Formula  Space group  Case  experimental value  Method  Result
CsAu3Te2  P-3m1, trigonal  -  -  r2SCAN  static dielectric constant 10.9
TaRh3H  Pm-3m, cubic  -  -  r2SCAN  volume per atom 12.0 Å3/atom
Pd2HgTl  Fm-3m, cubic  -  -  PBEsol  formation energy -0.19 eV atom⁻¹
NaLiSnTeO6  R3  -  -  a calculation of effective masses (r2SCAN on HSE06's structure, without spin-orbit coupling)  average hole effective mass 4.75 m₀; electron density-of-states effective mass 0.46 m₀; smallest principal value of the conduction-band effective mass tensor 0.37 m₀; electron effective mass in the heaviest direction 0.53 m₀; CB to CB+1 separation ΔE at the CBM k-point 5.00 eV; hole density-of-states effective mass 7.70 m₀
CaSc2O4  Pnma, orthorhombic  -  -  HSE06  formation energy -3.53 eV atom⁻¹
CsBrCl4  P-1, triclinic  -  -  r2SCAN  calculated energy band gap 2.75 eV
Zr2BP  R-3m, rhombohedral  -  -  r2SCAN  volume per atom 16.6 Å3/atom
Ba2Sc2Pb2O  I4/mmm, tetragonal  -  -  LDA  magnetic moment 0.00 μB per atom
LiAlS2  P-4m2, tetragonal  -  -  r2SCAN  volume per atom 19.5 Å3/atom
KNa(NO2)2  C2/m, monoclinic  -  -  r2SCAN  volume per atom 15.5 Å3/atom
2H ε-GaSe  -  -  smallest direct gap 2.03 eV (ε, single crystal, optical absorption)  HSE06  calculated smallest valence-to-conduction band separation at the same k-point 1.86 eV
NiAs-type ScTe  -  -  -  PBEsol  formation energy -1.23 eV atom⁻¹
MgCd3Se4  P-43m  -  -  r2SCAN+rVV10  calculated Kane energy E_P of the lowest direct interband transition 10.19 eV; calculated blueshift of the optical absorption onset from the electronic band gap 0.03 eV
Cu2ScS4  P-3m1  -  -  r2SCAN  magnetic moment 0.00 μB per atom
VH2BO5  Cc, monoclinic  -  -  at 0 K, r2SCAN  largest linear electro-optic coefficient at constant strain 16.87 pm/V; maximum clamped electro-optic figure of merit n³r 138.8 pm/V; max. n³r^S/ε (ε parallel to the field) 15.68 pm/V
B32 LiZn  -  compare: elements  -  BEEF-vdW  DFT formation energy E_form (BEEF-vdW) -0.218 eV atom⁻¹; formation energy uncertainty from the BEEF-vdW ensemble 0.073 eV atom⁻¹
Li7BiO6  R3, rhombohedral  -  -  r2SCAN  hole effective mass in the heaviest direction 8.01 m₀; splitting between the top two valence bands at the VBM 0.18 eV; smallest vertical gap to the next band up among states near the conduction band edge 4.46 eV; minimum splitting between the top two valence bands near the VBM 0.00 eV; splitting between the spin-up and spin-down conduction band minima 0.00 eV; abs(E_v↑ − E_v↓) 0.00 eV
Ca2H2(CN2)  P-3m1, trigonal  -  -  r2SCAN+rVV10  volumetric mass density 2.11 g/cm³
Mo3Zn2C  P4132, cubic  -  -  r2SCAN  volume per atom 13.2 Å3/atom
LaInH6  R-3, rhombohedral  -  -  r2SCANh  formation energy -0.23 eV atom⁻¹
TlP2N3F2  Fdd2, orthorhombic  -  -  HSE06  calculated energy band gap 5.31 eV
SmTm  Fd-3m, cubic  -  -  PBEsol, fully quasi-harmonic  PBEsol orientation-averaged coefficient of linear thermal expansion α at 300 K in the full quasiharmonic approximation 11.1 ×10⁻⁶ K⁻¹
CdBrF  Pnma, orthorhombic  -  -  r2SCAN+D3  formation energy -1.73 eV atom⁻¹
Sr2NiCu3Ga2  R3m  -  -  r2SCAN+rVV10  spin polarization of the current (negative for minority spin) 0.0 %; root mean square Fermi velocity 6.98 10⁵ m/s; smallest principal value of the plasma frequency tensor 2.07 eV; ρ × λ 12.8 10⁻¹⁶ Ω m²; (ρλ)_min (best transport axis) 9.2 10⁻¹⁶ Ω m²; highest ρλ among the transport axes 53.8 10⁻¹⁶ Ω m²